Computed values

1. Ti3Mo2Ni (P4/mmm), Cr substituting for Mo, 1 in 8: DFT-PBEsol ΔE_sub 0.3 eV
2. (100)-oriented In5PAs4 surface (No. 44), 8.5 Å thick layer: DFT (LDA) (remark: doubtful: it includes the strain energy of another functional's geometry) surface energy γ 0.7 J/m²
3. CdZnBe2Si4P8 (No. 5): optB86b-vdW (remark: doubtful: it includes the strain energy of another functional's geometry) excess enthalpy over a mechanical mixture of Ama2 BeZnSi2P4 and Ama2 BeCdSi2P4 0.030 meV atom⁻¹
4. (100)-oriented SnHg2SiAs4 surface (No. 82), 12.0 Å thick layer: HISS E_vac − E_CBM 4.2 eV
5. (010)-oriented Ni6Ir2Mn surface (No. 2), 8.5 Å thick layer: DFT (LDA) (remark: not the ground state; doubtful: it includes the strain energy of another functional's geometry) surface energy γ 3.4 J/m²
6. (11-20)-oriented LuTeH surface (No. 187), 9.6 Å thick layer: hybrid DFT (HSE06) E_vac − E_CBM 3.1 eV
7. (11-20)-oriented CoLa2Ba surface (No. 166), 4.0 Å thick layer: DFT (r2SCAN) computed E_gap 0.0 eV
8. CuGdOSe (No. 129): DFT (r2SCAN) total magnetic moment per atom 1.7 μB per atom
9. GaIn4ScN6 (No. 8), neutral vacancy on the In sublattice (site 3 of 4), 36 atoms per supercell, pure elements as reference: DFT (r2SCAN) (remark: doubtful: the cell's symmetry or starting geometry may have kept it from a lower structure) E_form 6.4 eV
10. argutite (germanium oxide), Ge-site Ta, sublattice concentration 1/8: hybrid DFT (HSE06) (remark: doubtful: it includes the strain energy of another functional's geometry) ΔE_sub -2.1 eV
11. VIrAl2 (Fm-3m): DFT (LDA) density of electronic states g(E) within roughly 0.2 eV on either side of the Fermi level 0.563 states/eV per atom, ⟨vF⟩ 4.272 10⁵ m/s, spin polarisation of the electronic states near the Fermi level 66.61 %, G_VRH 97.63 GPa, Young's modulus (Voigt–Reuss–Hill average) 251.4 GPa, stiffness matrix element C11 271.1 GPa
12. sodium peroxide (NaO) (No. 64), (110) face, 6.4 Å thick layer: PBEsol+D3 valence band maximum below the vacuum level 2.8 eV
13. Al3Ga3ScN7 (No. 8), neutral vacancy on the N sublattice (site 5 of 7), 42 atoms per supercell, pure elements as reference: DFT-PBEsol E_form 4.0 eV
14. (110)-oriented AlAu2Ti surface (No. 123), 8.6 Å thick layer: PET-OMat-S (machine-learned potential) surface energy γ 1.1 J/m²
15. Y6PAs5 (C2/m), neutral As vacancy (site 3 of 3), 36-atom cell: HSE12s density of electronic states g(E) within roughly 0.4 eV on either side of the Fermi level 0.150 states/eV per atom
16. Al2Ga5P4Sb3 (No. 8), Sb-site Ge (site 2 of 3), sublattice concentration 1/9: hybrid DFT (HSE06) (remark: doubtful) total magnetic moment per cell 0.000 μ_B, largest local magnetic moment (spin contribution) 0.000 μ_B
17. ScIr2In (P4/mmm): r2SCAN+SOC density of electronic states g(E) within roughly 0.4 eV on either side of the Fermi level 0.227 states/eV per atom
18. Ga3K (No. 22), Ga-site Al (5-fold site), sublattice concentration 1/18: HISS computed widest band gap in the vicinity of the Fermi level 0.601 eV, computed HOMO-LUMO gap 0.601 eV
19. Al2InAs3 (No. 156), As-site Ge (site 2 of 6), sublattice concentration 1/24: DFT (r2SCAN) (remark: doubtful: the moment doesn't fit the electron count, so bands are partly filled on this k-mesh) computed widest band gap in the vicinity of the Fermi level 1.216 eV, computed HOMO-LUMO gap 0.000 eV
20. SrBa3N2FBr (No. 6): DFT-PBEsol ΔHf -1.6 eV atom⁻¹
21. LaRuGe (P4/nmm), (100) surface, 8.6 Å film: DFT (r2SCAN) E_vac − EF 3.2 eV
22. (010)-oriented Cu2BaTe2 surface (No. 62), 4.4 Å thick layer: HSEsol computed minimum direct energy gap 2.108 eV
23. (010)-oriented Sn5S6 surface (No. 12), 16.9 Å thick layer: DFT (r2SCAN) surface energy γ 0.5 J/m²
24. WRh3 (P63/mmc), Cr substituting for W, 1 in 6: DFT (r2SCAN) ΔE_sub 0.5 eV